Rb2NaCuF6 [Fm-3m], Ag substituting for Cu, 1 in 4; HSE; calculated widest gap near the Fermi level 4.797 eV; calculated gap between filled and empty levels 3.067 eV; net spin moment of the cell 4 μB; largest spin moment on one atom 1.210 μB
ordered PdTeSe₀.₅S₀.₅ [P2₁]; HSE; calculated widest gap near the Fermi level 0.557 eV; calculated gap between filled and empty levels 0.557 eV
Ca₂O₄Pt [Pbam], neutral antisite platinum on the calcium sublattice, 28 atoms/cell; GGA-PBEsol; calculated widest gap near the Fermi level 0.796 eV; calculated gap between filled and empty levels 0.796 eV
ordered Si₀.₅Ge₀.₁Sn₀.₄ [I4̄m2]; HSE; calculated widest gap near the Fermi level 0.784 eV; calculated gap between filled and empty levels 0.784 eV
P₂Se [P2₁/m], substitutional sulfur impurity at the selenium site, 1 out of 8; rev-vdW-DF2; calculated widest gap near the Fermi level 0.251 eV; calculated gap between filled and empty levels 0.251 eV
ordered In₀.₅Ga₀.₅Se₀.₈₇₅Te₀.₁₂₅ [Pm]; r²SCAN+D3(BJ); calculated widest gap near the Fermi level 0.905 eV; calculated gap between filled and empty levels 0.905 eV
BaCaGe [Pnma]; HISS+SOC; calculated widest gap near the Fermi level 0.817 eV; calculated gap between filled and empty levels 0.817 eV
rock salt strontium monosulfide, neutral hydrogen interstitial, 32 atoms/cell; evGW0@r²SCAN (remark: doubtful); calculated widest gap near the Fermi level 2.088 eV [expt.: undoped SrS (Fm-3m): band gap = 4.1 eV (298 K)]
gamma-magnesium orthogermanate, substitutional bismuth impurity at the germanium site, 1 out of 8; PBE0-1/3 (remark: doubtful); calculated widest gap near the Fermi level 2.815 eV [expt.: Mg2GeO4 (spinel, Fd-3m): optical gap = 5.1 eV (film, spectroscopic ellipsometry)]
MoReSe₆Ta, substitutional bromine impurity at the selenium site (next to 1 Mo and 2 Re) in a sheet, 1 out of 18; r²SCAN (remark: doubtful); calculated widest gap near the Fermi level 0.477 eV
Ca4Bi2O [I4/mmm], As substituting for Bi, 1 in 10; N12; calculated widest gap near the Fermi level 0.566 eV; calculated gap between filled and empty levels 0.566 eV
ordered Cd₀.₇₅Zn₀.₂₅S [Pm]; HSE; calculated widest gap near the Fermi level 2.274 eV; calculated gap between filled and empty levels 2.274 eV